{"formula": "(0001) face of ruthenium with 25% of its hcp hollows filled by oxygen in a 2×2 superstructure", "case": "surface Ru atom (bonded to 9 Ru, and to Br and Ti of the adsorbate; 1.2 Å below the adsorbate-free surface's top heavy atom; one of 2 alike) beside reacted TiBr4 (split into Br3Ti (on O and Ru) and Br (on Ru)), surface coverage 0.99 nm⁻²", "xc": "PBEsol ΔSCF on r2SCAN+rVV10 geometries", "remark": "its lab check passed, but had no case like this; other products may be lower", "binding energy of the Ru 3d5/2 photoemission line (zero at the Fermi level, calibrated using one measured line) [eV]": 279.74, "ΔBE(Ru 3d5/2) vs. the substrate peak [eV]": -0.25}